Calculated properties

Mn₂Mo₃O₈ (space group No. 156) was studied in r²SCAN, where its net magnetization equals 0.00 Bohr magnetons per atom.
cubic HgF₂ was studied in GGA-PBE, where its net magnetization equals 0.00 Bohr magnetons per atom.
Within r²SCAN, Ra2SiO4 (space group C2/m) is found to have a net magnetization of 0.00 Bohr magnetons per atom.
Li2TcBr6 (space group C2/m) was studied in r2SCAN+rVV10, where its net magnetization equals 0.00 Bohr magnetons per atom.
ZrTi₂O₃ (space group No. 189) was studied in GGA-PBE, where its net magnetization equals 0.00 Bohr magnetons per atom.
SrTeO₃ (space group No. 160) was studied in r²SCAN, where its net magnetization equals 0.00 Bohr magnetons per atom.
Within r²SCAN, LaNb₃O₆ (space group No. 71) is found to have a net magnetization of 0.10 Bohr magnetons per atom.
SiB₄CP₄ (space group No. 160) was studied in GGA-PBE, where its net magnetization equals 0.00 Bohr magnetons per atom.
CsRbLu₂O₄ (space group No. 62) was studied in HSE06, where its net magnetization equals 0.00 Bohr magnetons per atom.
NaZnPO₄ (space group No. 63) was studied in GGA-PBEsol, where its net magnetization equals 0.00 Bohr magnetons per atom.
BaS·6H2O (space group Pmm2) was studied in r2SCAN+rVV10, where its net magnetization equals 0.00 Bohr magnetons per atom.
LiSiBO₄ (space group No. 82) was studied in GGA-PBE, where its net magnetization equals 0.00 Bohr magnetons per atom.
Fe₄Pd₃H₃ (space group No. 146) was studied in r²SCAN, where its net magnetization equals 1.24 Bohr magnetons per atom.
Within r²SCAN, LiTaWO₆ (space group No. 35) is found to have a net magnetization of 0.00 Bohr magnetons per atom.
TlFeI3 (space group Pnma) was studied in r2SCAN+rVV10, where its net magnetization equals 0.00 Bohr magnetons per atom.
LiLa₂Co₆ (space group No. 141) was studied in GGA-PBE, where its net magnetization equals 0.69 Bohr magnetons per atom.
MgZnPo2 (space group I-42d) was studied in r2SCANh, where its net magnetization equals 0.00 Bohr magnetons per atom.
Ba₃Zr₃O₆N₂ (space group No. 123) was studied in r²SCAN, where its net magnetization equals 0.00 Bohr magnetons per atom.
Within r²SCAN, Na3VCl6 (space group P21/c) is found to have a net magnetization of 0.00 Bohr magnetons per atom.
Within r2SCANh, Na₂HgO₂ (space group No. 70) is found to have a net magnetization of 0.00 Bohr magnetons per atom.
LuIr8 (space group I4/mmm) was studied in GGA-PBE, where its net magnetization equals 0.00 Bohr magnetons per atom.
Mg₂NiGa (space group No. 216) was studied in r²SCAN, where its net magnetization equals 0.00 Bohr magnetons per atom.
Ba₂Zn₂Te₃F₂ (space group No. 119) was studied in r²SCAN, where its net magnetization equals 0.00 Bohr magnetons per atom.
Mn₄O₃(AsO₄)₂ (space group No. 2) was studied in r2SCAN+U+rVV10, where its net magnetization equals 0.00 Bohr magnetons per atom.